Computed values

Formula & Space group & Method & Theoretical band gap [eV] & measured \\
\hline
Be3Se2Te & #156 & DD-r2SCANH with spin-orbit coupling & 2.57 & - \\
Sr2CdAs2 & Cmc21 & HSE06 with spin-orbit coupling & 1.19 & - \\
Fe2GdO6Y & #26 & HSE06 & 3.65 & - \\
RhTe6Zr2 & #166 & r2SCAN & 0.00 & - \\
Cu3WO6 & Pa-3 & HSE06 & 3.42 & - \\
Mg2SiO4 & Fd-3m & evGW0 & 8.99 & Mg2SiO4 (forsterite, Pnma): band gap 8.7 eV (300 K, normal-incidence specular reflectance) \\
AsLaS & #11 & HSE06 & 0.40 & - \\
Cs2Hf9N12 & C2/m & r2SCAN & 0.00 & - \\